Simulation summary

According to DFT (PBEsol), Co2BeSi in Fm-3m has a full-QHA αV/3 at 300 K (PBEsol) of 9.1 ppm/K and a proportion of the positive thermal expansion contribution cancelled by negative-Grüneisen phonons at 300 K in PBEsol of 0.0 %.